Simulation summary

Formula & Symmetry & Case & Method & Remark & Relaxation energy (charge +2, from the geometry of charge +1) [eV] & Huang Rhys factor (charge +2, from the geometry of charge +1) & Effective phonon energy (charge +2, along the +2/+1 configuration coordinate) [meV] & Relaxation energy (charge +1, from the geometry of charge +2) [eV] & Huang Rhys factor (charge +1, from the geometry of charge +2) & Effective phonon energy (charge +1, along the +2/+1 configuration coordinate) [meV] \\
\hline
zinc-blende gallium monophosphide & F-43m & $\mathrm{P_{Ga}}$, net spin 0 μB at charge +2 and 1 μB at charge +1 & r2SCAN & such values missed their lab check & 0.43 & 16 & 26 & 0.27 & 14 & 19 \\